- wurtzite GaN (space group P63mc), Ga on N's site, charge -1, spin 1/2, about Cs symmetry, nucleus: N with 4 Ga at 1.92 to 1.96 Å, 3.28 Å from the atom with the most spin, mean of 4 alike: HSE06 isotropic ¹⁴N hyperfine coupling a 17.0 MHz, axial ¹⁴N hyperfine coupling b (A∥ = a + 2b) 2.59 MHz, quadrupole coupling eQVzz/h of ¹⁴N -0.52 MHz, field-gradient asymmetry η 0.68, net spin on the atom (in its Voronoi cell) 0.054 electrons, net s spin on the atom (in its PAW sphere) 0.006 electrons